First-principles data

triclinic Cu2HgGeS4 (P1, no. 1)
functional: WC
DOS within ~0.4 eV of EF: 0.228 states/eV per atom

trigonal TaTi4S6Se4 (P3m1, no. 156)
functional: BEEF-vdW
DOS within ~0.4 eV of EF: 0.374 states/eV per atom

tetragonal Mg2GdAg (I4/mmm, no. 139), at 1.5 GPa
functional: PBEsol
DOS within ~0.4 eV of EF: 1.062 states/eV per atom
maximum local spin moment: 7.169 μB

monoclinic Sn3In2Se3Te3 (C2/m, no. 12)
functional: r2SCAN
DOS within ~0.4 eV of EF: 0.337 states/eV per atom

monoclinic Fe2Co2Cu5Au3 (Cm, no. 8), on the lattice of Fe2Co2Ni5Au3
functional: HSE06
DOS within ~0.4 eV of EF: 0.281 states/eV per atom
spin polarisation in the vicinity of the Fermi level: -25.23 %
maximum local spin moment: 3.276 μB

tetragonal La3Ni2S6 (I4/mmm, no. 139), +2.4% biaxial strain in the (001) plane
functional: optB86b-vdW
DOS within ~0.4 eV of EF: 0.619 states/eV per atom

rhombohedral Zr3TaCr8 (R3m, no. 160)
functional: HSE06
DOS within ~0.4 eV of EF: 0.413 states/eV per atom

orthorhombic Cu2CoO3 (Pmmn, no. 59)
functional: LDA
DOS within ~0.4 eV of EF: 0.861 states/eV per atom
spin polarisation in the vicinity of the Fermi level: -43.79 %
maximum local spin moment: 2.328 μB

tetragonal CuAu6Al (P4/mmm, no. 123)
functional: PBEsol
DOS within ~0.4 eV of EF: 0.336 states/eV per atom

NbBi6O12 (R-3)
functional: vdW-DF2
DOS within ~0.4 eV of EF: 0.542 states/eV per atom

Ga2SbPAs2 (P3m1)
functional: PBEsol+D3
DOS within ~0.4 eV of EF: 0.261 states/eV per atom

Cu3SbSe4 (Amm2)
functional: r2SCAN
DOS within ~0.4 eV of EF: 0.519 states/eV per atom
E − E(I-42m ordering): 50.80 meV atom⁻¹